Compound & Symmetry & System & Theory & Remark & Result \\
\hline
gold & Fm-3m, cubic & free-standing (111) slab, 2.38 nm thick,, 10 monolayers, 300 K, transport along [10-1] & r2SCAN meta-GGA & not checked against measurements & width-normalized ballistic conductance at ΔEF = -0.2 eV 26.9 G₀/nm; width-normalized ballistic conductance at ΔEF = -0.1 eV 27.3 G₀/nm; width-normalized ballistic conductance at ΔEF = +0.1 eV 28.1 G₀/nm; width-normalized ballistic conductance at ΔEF = +0.2 eV 28.4 G₀/nm \\
Mo & Im-3m & free-standing 0.73 nm thick (111) film, 8 atomic layers, 300 K, current along [1-21] & r2SCAN meta-GGA & not checked against measurements & width-normalized ballistic conductance at ΔEF = -0.2 eV 7.23 G₀/nm; width-normalized ballistic conductance at ΔEF = -0.1 eV 7.05 G₀/nm; width-normalized ballistic conductance at ΔEF = +0.1 eV 4.92 G₀/nm; width-normalized ballistic conductance at ΔEF = +0.2 eV 4.54 G₀/nm \\
Ir & Fm-3m & free-standing 0.67 nm thick (111) film, 3 atomic layers, 300 K, current along [1-21] & r2SCAN meta-GGA & not checked against measurements & ballistic conductance divided by width (Gb/W) 17.6 G₀/nm; ballistic Landauer conductance per cross-sectional area G/A 2.05 ×10¹⁵ S/m²; area-normalized ballistic conductance relative to bulk 1.03; conductivity relative to bulk at the same constant relaxation time 0.817 \\
Cu & Fm-3m & free-standing 1.86 nm thick (111) film, 9 atomic layers, with 9 O atoms/nm² adsorbed in an ordered layer on the top face, 300 K, current along [1-21] & PBEsol on rescaled r²SCAN geometries & not checked against measurements; functionals differ widely on its moments & ballistic conductance divided by width (Gb/W) 21.5 G₀/nm; ballistic Landauer conductance per cross-sectional area G/A 0.901 ×10¹⁵ S/m²; area-normalized ballistic conductance relative to bulk 0.792; conductivity relative to bulk at the same constant relaxation time 0.587; ballistic conductance normalised by that of the bare film for the same transport direction 0.811 \\